Simulation summary

Task: estimate the r2SCAN meta-GGA result for La3Pd4Al2 (#12).
Answer: 3p orbital population per Al atom (occupied states) 2.1 and Al 3p-band center vs. EF (occupied states) -2.42 eV

Q: What does r2SCAN meta-GGA give for Ca2TiIr4Ge3 (#115)?
A: The ⟨q_Bader⟩(Ca) is 1.43 e, the ⟨q_Bader⟩(Ti) is 1.44 e, the ⟨q_Bader⟩(Ir) is -1.23 e and the ⟨q_Bader⟩(Ge) is 0.21 e.

Task: estimate the r2SCAN meta-GGA result for Fe3Zn4 (#176).
Answer: heat of formation 0.02 eV/atom

Q: What does r²SCAN+rVV10 give for C2H3F2NO (#14)?
A: The conduction-band effective mass along a is 1.2 m₀, the electron effective mass perpendicular to the ab plane is 2.5 m₀ and the electron effective mass me* along the b direction is 2.9 m₀.